{"formula": "Li₂MgSe₂", "sg": "P4₂/nmc", "xc": "DD-r2SCANH with spin-orbit coupling", "Eg^dir − Eg (DD-r2SCANH) [eV]": 0.00}
{"formula": "Zn₃Al₄O₉", "sg": "R3m", "xc": "DFT-HSE06", "computed smallest valence-to-conduction band separation at the same k-point [eV]": 4.00, "mass per unit volume [g cm⁻³]": 4.66, "signed distance to the hull of all other phases (positive above) [meV per atom]": 157}